DFT results

| Crystal | Space group | Method | Result |
|---|---|---|---|
| Hf1 Nb1 Zn4 | F-43m, no. 216 | r2SCAN meta-GGA | largest on-site spin moment (sphere-integrated) 0.88 Bohr magnetons |
| Si1 Ti3 | Cmcm, no. 63 | r2SCAN meta-GGA | largest on-site spin moment (sphere-integrated) 0.63 Bohr magnetons |
| K3 Pb2 Se6 U1 | C2/m, no. 12 | r2SCAN+rVV10 | largest on-site spin moment (sphere-integrated) 1.35 Bohr magnetons |
| Cl6 Sr1 Tc1 | R-3, no. 148 | r2SCAN+rVV10 | largest on-site spin moment (sphere-integrated) 2.05 Bohr magnetons |
| Hf4 Mn3 Rh1 | P2/m, no. 10 | r2SCAN meta-GGA | largest on-site spin moment (sphere-integrated) 3.39 Bohr magnetons |
| In1 Mn1 Pt1 Rh1 | I-4m2, no. 119 | r2SCAN meta-GGA | largest on-site spin moment (sphere-integrated) 4.09 Bohr magnetons |
| Co1 Cu3 F8 | P1, no. 1 | r2SCAN+U | largest on-site spin moment (sphere-integrated) 2.59 Bohr magnetons |
| Mg3 O4 V1 | Cmmm, no. 65 | r2SCAN+U | largest on-site spin moment (sphere-integrated) 2.20 Bohr magnetons |
| Mn1 Pt5 Sc6 | Immm, no. 71 | r2SCAN meta-GGA | largest on-site spin moment (sphere-integrated) 4.14 Bohr magnetons |
| Mn1 Mo1 Pd4 | P4/mmm, no. 123 | r2SCAN meta-GGA | largest on-site spin moment (sphere-integrated) 4.04 Bohr magnetons |
| Co1 F5 Ru1 | C2/c, no. 15 | r2SCAN+U | largest on-site spin moment (sphere-integrated) 2.61 Bohr magnetons; stabilization energy of the best altermagnetic state over the best competing magnetic state -1.1 meV per magnetic atom |
| Co2 Mg11 | I-43m, no. 217 | r2SCAN meta-GGA | largest on-site spin moment (sphere-integrated) 1.63 Bohr magnetons; average spin splitting within 1 eV below the valence band maximum 0.080 eV; average spin splitting in the lowest 1 eV of unoccupied states 0.065 eV; maximum current spin polarization 43 %; stabilization energy of the best altermagnetic state over the best competing magnetic state 12 meV per magnetic atom |
| Hf3VP4 | P3m1 | r2SCAN meta-GGA | largest on-site spin moment (sphere-integrated) 1.60 Bohr magnetons |
| MnV(PO4)2 | P1 | r2SCAN+U | largest on-site spin moment (sphere-integrated) 4.33 Bohr magnetons |
| Cu1 F6 Mg1 Na1 | P312, no. 149 | r2SCAN meta-GGA | largest on-site spin moment (sphere-integrated) 1.22 Bohr magnetons |
| Cs2 O4 Tc1 | Pnma, no. 62 | r2SCAN meta-GGA | largest on-site spin moment (sphere-integrated) 0.40 Bohr magnetons; stabilization energy of the best altermagnetic state over the best competing magnetic state -0.5 meV per magnetic atom |
| Au3 Cr1 | Pmmn, no. 59 | r2SCAN meta-GGA | largest on-site spin moment (sphere-integrated) 3.81 Bohr magnetons |
| Ir3 Si5 U2 | Ibam, no. 72 | r2SCAN meta-GGA | largest on-site spin moment (sphere-integrated) 2.25 Bohr magnetons; stabilization energy of the best altermagnetic state over the best competing magnetic state -13 meV per magnetic atom |
| Cu2 F11 Sr1 | I4/mcm, no. 140 | r2SCAN meta-GGA | largest on-site spin moment (sphere-integrated) 0.31 Bohr magnetons; average spin splitting within 1 eV below the valence band maximum 0.012 eV; average spin splitting in the lowest 1 eV of unoccupied states 0.038 eV; stabilization energy of the best altermagnetic state over the best competing magnetic state 0.0 meV per magnetic atom |
| Cd1 Ce2 Pd2 | P4/mbm, no. 127 | r2SCAN meta-GGA | largest on-site spin moment (sphere-integrated) 0.95 Bohr magnetons; stabilization energy of the best altermagnetic state over the best competing magnetic state -61 meV per magnetic atom |
| Al5 Fe6 W1 | Cmmm, no. 65 | r2SCAN meta-GGA | largest on-site spin moment (sphere-integrated) 1.85 Bohr magnetons; stabilization energy of the best altermagnetic state over the best competing magnetic state -42 meV per magnetic atom |
| F6 Fe1 In1 | R-3, no. 148 | r2SCAN+U | largest on-site spin moment (sphere-integrated) 4.11 Bohr magnetons |
| Ni1 O2 Se1 | Pm, no. 6 | r2SCAN+U | largest on-site spin moment (sphere-integrated) 1.65 Bohr magnetons |
| K4PuF10 | C2/m | r2SCAN+U | largest on-site spin moment (sphere-integrated) 2.78 Bohr magnetons |